DFT results

GGA-PBEsol run on PbCd2S3 in Imm2, +4.5% uniaxial deformation along [001] finished: calculated bandgap = 1.7 eV
GGA-PBEsol run on Pb2MgSnTe4 in P4mm finished: frequency of the lowest Γ-point optical mode (negative values denote imaginary frequencies) = 16.05 cm⁻¹
TASK run on TaCo2B2 in I4/mmm, -0.75% biaxial strain in the (110) plane finished: N(E) within ~0.2 eV of EF = 0.455 states/eV per atom
PET-OMat-S (machine-learned potential) run on InGaAl2N4 in P-42m, +2% biaxial strain in the (001) plane, other dimensions held finished: E_strained − E_unstrained = 10.75 meV per atom, avg. in-plane stress (+ = tension) = 6.797 GPa
r²SCAN run on MgAgGaSe2S in P1 finished: mean atomic volume = 24 Å^3/atom
LDA run on In3GaSbAs3 in Amm2 finished: frequency of the lowest Γ-point optical mode (negative values denote imaginary frequencies) = 40.51 cm⁻¹
HSE run on YRh3Sn2 in P6mm finished: N(E) within ~0.2 eV of EF = 0.200 states/eV per atom
HSE run on Ni2AgAl in Fmmm finished: mean atomic volume = 13 Å^3/atom
LDA run on AgZn2AlSe2S2 in Fmm2 finished: formation energy from the elements = -0.7 eV per atom
r²SCAN-L run on Nb2SiSb3 in P-4m2 finished: mean atomic volume = 20 Å^3/atom
r²SCAN run on Y2Au2Sn in Immm (remark: without LO-TO splitting) finished: highest-frequency Γ mode without LO–TO splitting = 169 cm⁻¹
r²SCAN run on La6IrO12 in R-3 finished: calculated bandgap = 1.1 eV